DFT results

Task: estimate the r2SCAN+rVV10 result for a 4-atom Nb cluster on bare TiN(100) (lowest flat-lying form).
Answer: shortest Nb-Nb distance in the cluster 2.52 angstrom, shortest interatomic distance to N in the surface 2.04 angstrom, Q_Bader of the cluster 0.69 e, net spin magnetization of the cluster by Hirshfeld partitioning 1.6 Bohr magnetons and adhesion energy of the cluster to the support, without cluster relaxation energy (positive = attractive) 10.58 eV